Simulation summary

[MS2] CuGe2O6Zn3 (P4mm) (remark: doubtful): electronic density of states near the Fermi level (within about 0.4 eV) = 0.146 states/eV per atom
[SevenNet-l3i5 (machine-learned potential)] ZrS2 (P42/nmc): lowest optical phonon frequency at Γ (imaginary shown as negative) = 55.22 1/cm
[MACE-MPA-0 (machine-learned potential)] C2NbSc (R-3m): elastic tensor component C44 = 145.3 GPa
[DFT-PBEsol] AgI2NaO6 (Pc): mean distance d_avg of the 4 nearest atoms from the Ag site = 2.329 angstrom
[DFT-PBE] ordered In0.5Ga0.5P0.5Sb0.5 (P3m1), using the InGaAsSb cell parameters: G_VRH = 24.57 GPa, Young's modulus (Voigt–Reuss–Hill average) = 60.34 GPa, elastic tensor component C11 = 68.90 GPa, elastic tensor component C12 = 23.24 GPa, elastic tensor component C13 = 14.37 GPa, elastic tensor component C33 = 91.64 GPa
[SCAN] B2GaN2P (P3m1): computed energy gap = 1.04 eV
[DFT-HSE06] BiCl4Li, 2D sheet: ionization potential = 8.09 eV
[PET-OMat-S (machine-learned potential)] TaWCo4 (F-43m) (remark: without LO-TO splitting): maximum zone-center phonon frequency (no LO-TO splitting) = 376 1/cm